First-principles data

r2SCAN-D4//ωB97X-D3(BJ) predicts that the reactant complex (RC) for the ligand-exchange reaction WO(CH$_3$)$_3$Cl + Al(CH$_3$)$_3$ → WO(CH$_3$)$_4$ + Al(CH$_3$)$_2$Cl in the gas phase (S = 0) (remark: not checked against measurements) has an enthalpy at 298 K relative to the separated reactants of -63.2 kJ/mol. r2SCAN gives an O atom (bonded to 1 In, 1 Ga and 2 Zn; 2.90 Å from the defect) at interstitial H (charge +1; as a hydroxyl; nearest metals Ga at 2.6 Å, In at 2.7 Å, In at 2.8 Å, In at 2.9 Å and Zn at 3.3 Å) in amorphous In-Ga-Zn oxide (In:Ga:Zn = 5:1:6) (remark: not checked against measurements; a learned potential made the glass; without the cell's charged background, about 0.2 eV higher per unit of positive charge; with the core hole its sign may differ) an initial-state O 1s binding-energy shift (relative to its element's mean in the defect-free film) of 0.35 eV and an initial-state O 1s binding-energy shift (relative to the same atom without the defect) of -0.02 eV. HSE06 gives the B$_{\mathrm{C}}$–N$_{\mathrm{C}}$ center in 3C-SiC [F-43m, no. 216] (3C polytype, charge +1, spin 1/2, about Cs symmetry, nucleus: Si with 3 C at 1.89 Å and 1 B at 1.94 Å, 1.94 Å from the atom with the most spin) (remark: the isotropic part lacks core polarization) an isotropic ²⁹Si hyperfine coupling a of 20.7 MHz and an axial ²⁹Si hyperfine coupling b (A∥ = a + 2b) of 0.49 MHz. TASK gives a Ge DB backed by three O atoms near the Ge(111)/GeO$_2$ interface (in the amorphous GeO$_2$, 5.9 Å away from interface 2) (remark: one site in one model; shallow levels aren't counted; its depth differs with its charge) a stable charge with the Fermi level at the VBM of Ge of 1 e and a stable charge with the Fermi level at the CBM of Ge of -1 e. RPBE on rescaled r2SCAN geometries gives the H-O pair (interstitial H and interstitial O) in RuAl [Pm-3m] (CsCl type structure, 108-site supercell) (remark: not checked against measurements; only an order of magnitude, with no vibrational entropy) a log10 of the equilibrium pairing constant (the pairs' concentration over the product of the lone atoms', all per host atom, in dilute solution at 100 °C) of 0.8 and a log10 of the equilibrium pairing constant (the pairs' concentration over the product of the lone atoms', all per host atom, in dilute solution at 400 °C) of 0.6. DD-PBE0 predicts that V_O defect in amorphous In-Sn-Zn oxide, In/Sn/Zn = 4/1/1 (electron chemical potential at the CBM, ½O$_2$ as the reservoir) (remark: a learned potential made the glass; not checked against measurements; some of its traps are shallow in r2SCAN, and may ionise in a larger cell; at some sites another trap is over 1 eV lower) has a standard deviation over sites of the formation energy (charge 0) of 0.56 eV. r2SCAN gives Se-doped InAlP$_2$ (P4̅m2), 3.12% Se_P, 6.8×10²⁰ cm⁻³ (atomically ordered alloy, neutral dopants on a regular lattice, r2SCAN cell of the dopant-free crystal, SOC off) (remark: not checked against measurements) an energy of the conduction valley at 0.21 of the way from Γ to Z relative to the band edge (undoped host) of 0.133 eV, a change on doping in the energy of the conduction valley at 0.21 of the way from Γ to Z relative to the band edge of -0.005 eV, an energy of the conduction valley at R relative to the band edge (undoped host) of 0.264 eV and a change on doping in the energy of the conduction valley at R relative to the band edge of -0.026 eV. r2SCAN with HSE06 band edges gives interstitial O in Ga3AlP4 [P-43m] (an ordered alloy, in the growth that favours it most, with chemical potentials relative to the elements of -4.52 eV for O) (remark: a lower state may be missing; not checked against measurements) a formation energy with Fermi level at valence band top (charge 0) of 2.70 eV, a formation energy with Fermi level at valence band top (charge -2) of 6.88 eV and a formation energy with Fermi level in mid gap of 2.70 eV.